We ran r2SCAN meta-GGA on a (100)-oriented surface of tetragonal TiRu₄Ge₃ (#139) (4.2 Å thick layer) and found that its mean distance to the nearest neighbour is 2.501 Å, its distance between the film's outermost nuclei is 2.468 Å and its shortest distance between two atoms is 2.493 Å.
We ran SCAN+rVV10 on an iodine dopant on a selenium site (next to 1 Hg and 3 Mg) in orthorhombic ordered Mg₀.₅Hg₀.₅Se (#31) (sublattice concentration 1/16) and found that its theoretical widest gap near the Fermi level is 0.584 eV and its theoretical gap between filled and empty levels is 0.000 eV.
When a (11-20)-oriented surface of rhombohedral ordered InP₀.₂₅As₀.₇₅ (#166) (9.9 Å thick layer) is calculated with r2SCAN+D3(BJ), the surface energy is 0.82 J/m².
When Na substituting for Sr in SrCaGa4 (F-43m) (25% Na) is calculated with HISS, the density of states within about 0.4 eV of the Fermi level is 0.378 states/eV per atom.